First-principles data

When Sc$_2$CSe [P6$_3$/mmc, No. 194] is calculated with r2SCAN, the real part ε$_1$ of the complex permittivity for 633 nm light is 13 and the imaginary dielectric function ε$_2$(633 nm) is 11.

We ran r2SCAN on Ho3Pt2Ga9 [Immm] and found that its real part ε$_1$ of the complex permittivity for 633 nm light is 3.9 and its imaginary dielectric function ε$_2$(633 nm) is 25.

When La2CuAl [P21/m] is calculated with r2SCAN, the real part ε$_1$ of the complex permittivity for 633 nm light is -5.3 and the imaginary dielectric function ε$_2$(633 nm) is 23.

When Ta$_4$ScB$_6$ [Cmmm, No. 65] is calculated with r2SCAN, the real part ε$_1$ of the complex permittivity for 633 nm light is 2.8 and the imaginary dielectric function ε$_2$(633 nm) is 19.

When Mg2Ru5GaP2 [P4/mbm] is calculated with r2SCAN, the real part ε$_1$ of the complex permittivity for 633 nm light is 6.4 and the imaginary dielectric function ε$_2$(633 nm) is 14.

When AlGa$_5$La$_6$ [Immm, No. 71] is calculated with r2SCAN, the real part ε$_1$ of the complex permittivity for 633 nm light is -2.6 and the imaginary dielectric function ε$_2$(633 nm) is 22.

When AlNbTi [P6$_3$/mmc, No. 194] is calculated with r2SCAN, the real part ε$_1$ of the complex permittivity for 633 nm light is -0.18 and the imaginary dielectric function ε$_2$(633 nm) is 26.

When BaAg2Al3 [C2/m] is calculated with r2SCAN, the real part ε$_1$ of the complex permittivity for 633 nm light is -9.8 and the imaginary dielectric function ε$_2$(633 nm) is 18.

We ran r2SCAN on Nb$_4$LiO$_6$ [Pmmm, No. 47] and found that its real part ε$_1$ of the complex permittivity for 633 nm light is 6.7 and its imaginary dielectric function ε$_2$(633 nm) is 13.

When CrSi$_2$ [I4/mmm, No. 139] is calculated with r2SCAN, the real part ε$_1$ of the complex permittivity for 633 nm light is 22 and the imaginary dielectric function ε$_2$(633 nm) is 9.1.

We ran r2SCAN on ZrPt9Sb2 [P4/mmm] and found that its real part ε$_1$ of the complex permittivity for 633 nm light is 14 and its imaginary dielectric function ε$_2$(633 nm) is 30.

When MgCu2In2 [Pmmn] is calculated with r2SCAN, the real part ε$_1$ of the complex permittivity for 633 nm light is -5.4 and the imaginary dielectric function ε$_2$(633 nm) is 21.